First-principles data

r²SCAN + one-dimensional multiphonon theory with HSE06 coupling gives C on Si's site next to Ti on Si's site in beta-Si3N4 (P63/m) (net spin 1 μB at charge -1 and 0 μB at charge -2, in a metastable form at charge -1) (remark: the spin is unsure; depends on where the coupling is taken; such values missed their lab check badly, and real capture can be far faster) a σ_n (direct multiphonon, 300 K, q = -1) of 1.8e-18 cm².
rev-vdW-DF2 gives the band of the Si-O stretch of OH bonded to Al and Si (one mode per cell) at the reacting site before the step Al-O-H* + Hf(NMe2)4 → Al-O-Hf(NMe2)3* + HNMe2 (earlier: AlMe3 monomer binds at O-H and loses Me as CH4, then H2O replaces the grafted group's Me with OH, releasing CH4 (twice)) on (101)-oriented alpha-cristobalite SiO2 with 4.9 Q3 Si-OH surface sites per nm² (slab model with a cell area of 1.6 nm²) an average bond length for the stretching mode of 1.705 Å.
LDA on r²SCAN+rVV10 geometries gives Mg in place of Hf at the 180° domain wall on (010) in polar orthorhombic (Pca21) HfO2 (with the tetragonal pattern kept and the polar layers in register, charge -2, defect at (0, 0, 0) of the non-polar parent's cell, one defect per 53 Å² of wall, wall moving with oxygen staying in its cation tetrahedron) (remark: not checked against measurements; uncorrected for its images' field, which can attract the wall; may be far too low, as this method favours a form midway through the step) a migration barrier for the domain-wall step through the defect, easier direction of 0.121 eV and an E_b (wall step through the defect, harder direction) of 0.391 eV.
RPBE//rev-vdW-DF2 predicts that the reaction Ru(CH2CHCHCH2)(PhEt)* + O* → Ru(cyclo[C(CHCH3)CHCHCHCHCH])(CH2CHCHCH2)* + OH* on Ru(0001) (PhEt: ethylbenzene) (remark: a bond is so stretched that an adsorbate may be little more than its pieces; the barrier may be too low, as DFT didn't follow the whole path; the barrier may be far too high, as the path may not begin at the reactant's lowest pose) has an activation energy E_a (reference: reactants adsorbed separately) of 1.74 eV.
DD-PBE0 on HSE06 geometries predicts that the Al_Hf–Ta_Hf center in o-hafnium oxide (Pca21) (charge -1, spin 1/2, about C1 symmetry, nucleus: Hf with 7 O at 2.08 to 2.26 Å, 3.36 Å from the atom with the most spin) (remark: hardly checked against measurements for such a metal; the electron may be partly the host's own; the isotropic part lacks core polarization) has an isotropic component of the ¹⁷⁷Hf hyperfine tensor of 14.2 MHz and a ¹⁷⁷Hf dipolar HFC A_dip (A∥ = A_iso + 2A_dip) of -0.43 MHz.
r²SCAN gives O_P substitutional defect at a 30° Shockley partial with Ga core in GaP (gallium phosphide) (F-43m) (Burgers vector 1/6⟨112⟩, line along ⟨110⟩, glide plane (111), core structure: glide set, with its core atoms paired along the line, one defect per 15.4 Å of line) a distance between oxygen and its closest atom in the bulk, charge +1 of 2.02 Å and a Löwdin charge of O in the bulk, charge state +1 of -0.67 e.
RPBE at r²SCAN's lattice predicts that the Ca_Ga–F_i center in wurtzite gallium nitride (P63mc) (charge -1, C1 symmetry, local vibrational mode: the highest of 9, mostly of atoms other than the defect's F) has a harmonic vibrational wavenumber of 811 1/cm.
HSE predicts that the C_O–Ga_Hf center in ordered Hf0.5Zr0.5O2 (Pc) (polar orthorhombic phase, Hf and Zr in alternate (001) planes, charge 0, spin 1/2, on the O site with 2 Hf and 1 Zr at a mean 2.11 Å, about C1 symmetry, nucleus: O with 1 C at 1.44 Å, 1 Hf at 2.11 Å and 2 Zr at 2.24 to 2.83 Å, 1.44 Å from the atom with the most spin) (remark: this charge is never the stable one) has a principal component of A(¹⁷O) with the smallest absolute value of 5.15 MHz, an intermediate-magnitude principal value of the ¹⁷O hyperfine tensor of 7.41 MHz, a ¹⁷O principal hyperfine coupling constant (largest in magnitude) of -30.3 MHz and a core-polarization contribution to the ¹⁷O isotropic hyperfine coupling constant of 8.59 MHz.
LAK on r²SCAN+rVV10 geometries predicts that W-site-doped 2H-WS2 (P63/mmc) with an atomic ratio Ru/(W + Ru) of 4.17% (7.7×10²⁰ cm⁻³) (bulk layered material, dopants in the neutral charge state, periodically repeated, pristine-host r2SCAN+rVV10 cell, C2v (mm2) point symmetry at the dopant site, without SOC) (remark: not checked against measurements; another form is close in energy, and other methods may prefer it; the valence band edge is ill-defined) has a ΔE on doping of the lowest split VBM level of -0.171 eV, a spectral weight w of the lowest-lying state split from the VB edge of 66 %, a valence band edge shift due to doping (second split component from the bottom) of 0.188 eV and a spectral weight of the second-lowest VBM-derived level of 28 %.
ωB97M-V/SMD//B3LYP-D4 with no outer waters predicts that the aqueous [Bi(C2O4)2(H2O)3]⁻ ion (distorted pentagonal bipyramidal, singlet, ligand bound by 4 carboxyl O; ligand, in any protonation state: oxalate) has a minimum WBI of the Bi–O bonds to the ligand's carboxyl donor atoms of 0.30, a Bi–O(ligand carboxyl) Wiberg bond order (max.) of 0.41, a lowest Bi–H2O bond order (Wiberg) of 0.15 and a highest WBI among the Bi–H2O bonds of 0.16.
rev-vdW-DF2 gives Ru(cyclo[CCHCHCHCHCH])/RuAl(110) (mixed Al/Ru termination) (remark: an adsorbate's ring lies on the surface, and has nearly left its metal) a Bader net charge Q_ads of -1.00 e, an adsorption-induced work function shift Δφ for a surface area of 1.01 nm² per adsorbate of -0.70 eV and a wavenumber of the stiffest harmonic adsorbate mode of 3077 1/cm.
RPBE//rev-vdW-DF2 gives the reaction Rh(C2H4)2(Cp)* → Rh(C2H4)(Cp)* + C2H4* on Rh(211) precovered with 7.9 NH per nm² (1.78 nm² cell) (remark: the layer rearranges into a higher form than its reference, and a lower one may exist; any barrier to entering the layer is left out) a transition-state energy referenced to the vapour-phase reactant of 3.00 eV.
RPBE on r²SCAN geometries predicts that vacancy-mediated Ru diffusion in HfC (hafnium carbide) (Fm-3m) (substitutional on the Hf site, paired with V_Hf) (remark: not checked against measurements) has a binding energy of the solute–vacancy pair (positive values mean binding) of 1.13 eV.
GGA-PBEsol predicts that a single Mo adatom on 1 ML pseudomorphic Ru/Cu(111) (remark: the same calculation in r2SCAN+rVV10 missed its lab check on metal adatoms; the added element's arrangement is assumed; one such structure, met by chance) has an adsorption energy from the free atom, once it has entered or rearranged the surface of -7.551 eV.
B3LYP-D4/C-PCM gives the third saddle point along the reaction coordinate for Sc–O cleavage by HF2⁻ in water (Sc2O3 modeled as a Sc(OH)F(H2O)-OSc(OH)2(H2O) cluster) (3 further explicit waters, etchant at 1 mol/L, a path on which the metal first binds the new group; at this point: 2 H transfers) an interatomic distance r(Sc-O) for the bond to the departing group of 2.292 Å and an abs(ν_imag) of 868 1/cm.
r²SCAN on HSE06 geometries predicts that Sc_Zr in monoclinic zirconia (charge +1, spin 1, about C1 symmetry, nucleus: Sc with 7 O at 2.10 to 2.22 Å, part of the defect, 2.16 Å from the atom with the most spin) (remark: not checked against measurements; a lower, rearranged state exists; the sign means little, as η is near 1) has a nuclear quadrupole coupling constant of ⁴⁵Sc of 8.76 MHz.
LAK on r²SCAN geometries gives an O atom (neighbours Ga at 1.96 Å (which has 5 O), In at 2.22 Å (4 O), In at 2.25 Å (6 O), In at 2.27 Å (5 O); 2.55 Å from the defect) at an O vacancy holding one H (charge -1; as H on metal; the missing O was bonded to 3 In and 1 Ga; nearest metals In at 2.1 Å, In at 2.2 Å, Ga at 2.5 Å, In at 2.7 Å and In at 3.6 Å) in amorphous InGaO_x (In/Ga = 3/1) (remark: such values missed their lab check; a learned potential made the glass; it may ionize in a larger cell; metals trap two of the electrons, and in HSE06 such forms are almost never as stable as charge +1) a ¹⁷O quadrupolar coupling constant C_Q of -1.59 MHz and an asymmetry parameter of the nuclear quadrupole interaction of 0.72.
r²SCAN gives CeO2 (ceria) (Fm-3m) (fluorite structure, (001)[100] shear, other stress components relaxed) (remark: past the first instability in r2SCAN) a true (Cauchy) shear stress when sheared by 28% of 14.2 GPa, a true (Cauchy) shear stress when sheared by 31.5% of 15.4 GPa, a true (Cauchy) shear stress when sheared by 35% of 16.2 GPa, a true (Cauchy) shear stress when sheared by 38.5% of 16.7 GPa, a true (Cauchy) shear stress when sheared by 42% of 16.9 GPa and a true (Cauchy) shear stress when sheared by 45.5% of 16.8 GPa.
harmonic transition-state theory on rev-vdW-DF2 predicts that Hf(HCl)(NH2)Cl* → Hf(NH2)Cl* + HCl* on Hf/N-terminated HfN(100) (remark: this method missed its lab check on barriers; freeing the products takes more than this barrier; a reactant or product has no intact minimum; further bonds break past the saddle) has a log10(k_f/s⁻¹) at 200 °C of 10.9, a log10(k_f/s⁻¹) at 300 °C of 11.2 and a log10(k_f/s⁻¹) at 400 °C of 11.4.
PBEsol ΔSCF on r²SCAN+rVV10 geometries gives a surface Mg atom (bonded to 5 O, and to O of the adsorbate; 0.1 Å above the adsorbate-free surface's top heavy atom) beside intact adsorbed AlMe2(OiPr) on bare MgO(100) (coverage 0.71 per nm²) (remark: its lab check passed, but had no case like this; its calibration, in a metal, may not carry over) a Mg 2p3/2 core-level binding energy (CLBE, from the surface's pre-adsorption vacuum level, aligned to one measured peak) of 53.39 eV.
r²SCAN+rVV10 predicts that a surface Zn atom (bonded to 4 O; 1.3 Å below the adsorbate-free surface's top heavy atom; one of 2 alike) beside intact adsorbed AlCl3 on (0001) face of wurtzite-structure ZnO after hydroxylation, carrying 5.6 OH bridges per nm² (θ = 0.92 nm⁻²) (remark: the slab has an unscreened polarization field; partly dissociated, with a bond stretched by over 18%; at best metastable, as a reacted form is lower; a bond of the surface opens) has a shortest Zn–O bond of 1.96 Å and a longest Zn–O bond length of 2.08 Å.
r²SCAN predicts that polar orthorhombic (Pca21) HfO2 with Y on 6.25% of the cation sites and W on 3.12% of the cation sites (unstressed, one Hf29Y2WO64 SQS, uniform polarization inversion, SA-type oxygen displacement across the cation planes, Pbcm structure on the path) (remark: the same calculation in r2SCAN+rVV10 missed its lab check; real films switch at far lower fields) has an intrinsic E_c from the steepest slope of the path (forward) of 19.0 MV/cm and a backward intrinsic coercive field (maximum-slope estimate from the switching path) of 19.0 MV/cm.
r²SCAN + harmonic transition-state theory predicts that an O vacancy near the interface of amorphous La2O3 on amorphous HfO2 (0.5 Å into the amorphous HfO2 from interface 1, total charge +1, reaction: H in the O vacancy → the vacancy + H on a nearby anion) (remark: one path at one site in one model; only H's modes are counted, with one too many at the saddle; no tunnelling; not checked against measurements) has a factor by which the forward reaction is faster with hydrogen than with deuterium at 125 °C of 0.5 and a factor by which the forward reaction is faster with hydrogen than with deuterium at 400 °C of 0.7.
r²SCAN gives BAs (F-43m) with Si on 6.25% of the As sites (2.3×10²¹ cm⁻³) (periodic array of neutral dopants, at the undoped r2SCAN lattice, no spin-orbit coupling) (remark: the same calculation in HSE06 missed its lab check) a calculated E_g(doped) − E_g(undoped), taken between host-like band edges of -0.073 eV.
rev-vdW-DF2 predicts that dissociation of adsorbed Ir(CH2CHCHCH2) into Ir* and CH2CHCHCH2* on Ir(100) has a d_TS(Ir-C), breaking bond of 2.25 Å, a magnitude of the imaginary vibrational wavenumber at the saddle point, slab kept rigid of 123 1/cm, a net Bader charge on the adsorbate in the activated complex of -0.24 e and a ZPE difference between transition state and initial state of -0.08 eV.
rev-vdW-DF2//r²SCAN+rVV10 predicts that the reaction Cd(C2H5)* + F* → Cd vacancy + CdF(C2H5)(g) at a top Cd atom (originally bonded to 7 F) on (111) facet of CdF2 (in-plane supercell area: 1.50 nm2) (remark: not checked against measurements; a state may be metastable) has an energy to desorb the etch product of 2.33 eV.
ωB97M-V//ωB97X-D3(BJ) predicts that the gas-phase ligand-exchange reaction TiH(CH3)Cl2 + SiH4 → TiH2(CH3)Cl + SiH3Cl (remark: not checked against measurements) has an enthalpy change of the reaction at 298 K of 113.7 kJ/mol, a Gibbs free energy of reaction at 100 °C and 1 bar of 106.9 kJ/mol, a Gibbs free energy of reaction at 200 °C and 1 bar of 104.9 kJ/mol, a Gibbs free energy of reaction at 300 °C and 1 bar of 102.9 kJ/mol and a Gibbs free energy of reaction at 400 °C and 1 bar of 100.8 kJ/mol.
optB86b-vdW on r²SCAN geometries gives Sb hopping between interstitial positions in WSi2 (tungsten disilicide) (I4/mmm) (remark: not checked against measurements; may not be converged with the cell's size) a formation energy of the highest transition state for Sb migration, referenced to bulk Sb of 11.25 eV.
rev-vdW-DF2 with HSE06 band edges predicts that Ag_Si in Si2CN4 (silicon carbodiimide nitride) (Aea2) (each chemical potential set to the energy per atom of the pure element) (remark: not converged with the cell's size; not checked against measurements) has a midgap formation energy of 7.16 eV and a lowest-formation-energy charge state at midgap of -2 e.
ωB97M-V/SMD//B3LYP-D4 gives the aqueous cleavage of the Y-O bond of Y(OH)2(H2O)-OSi(OH)3 (a cluster model of a silicate of Y) by H2O2 (keeping its O-O bond) (3 further explicit waters, etchant at 1 mol/L, a path on which the metal first binds the new group) (remark: this method missed its lab check; includes the metal's uptake of water; the metal may hold too few waters; forms with a further bridge, which can be much lower, were left out) an E_el(TS1) − E_el(separated reactants) for Y–O bond formation with H transfer of -96.9 kJ/mol, a ΔE_el of the intermediate vs. separated reactants (scissile bond intact, new non-aqua ligand on the metal) of -136.5 kJ/mol and a relative electronic energy of TS2 (Y-O scission, separated reactants as zero) of -100.9 kJ/mol.
r²SCAN gives an O atom (bonded to 1 In and 3 Zn; to 2 In and 2 Zn without the defect; 2.31 Å from the defect) at an O vacancy holding two H (charge +2; as one H on metal and a hydroxyl; the missing O was bonded to 4 Zn; nearest metals Zn at 1.9 Å, Zn at 1.9 Å, Zn at 2.0 Å, Zn at 2.0 Å and Ga at 3.6 Å) in amorphous In-Ga-Zn-O (In:Ga:Zn = 5:1:6) (remark: such values missed their lab check; a learned potential made the glass) a ¹⁷O quadrupolar coupling constant C_Q of -2.19 MHz and an asymmetry parameter of the nuclear quadrupole interaction of 0.49.
HSE06 + transition-state theory with a kT/h prefactor predicts that an undercoordinated In with one dangling bond, two bonds to As and one to O near the interface of Al2O3-capped, In-terminated InAs(001) (0.7 Å into the InAs from interface 2, the lower cation-terminated (001) face of InAs against Al2O3, total charge +1, reaction: In-H + H in a bond of the channel → bare In + H2) (remark: one path at one site in one model; not checked against measurements) has a lg(k_f/s⁻¹), ZPE-corrected, at 125 °C of 5.2, a lg(k_f/s⁻¹), ZPE-corrected, at 400 °C of 8.6, a log10 of the ZPE-corrected reverse rate constant in s⁻¹ at 125 °C of -4.2 and a log10 of the ZPE-corrected reverse rate constant in s⁻¹ at 400 °C of 3.0.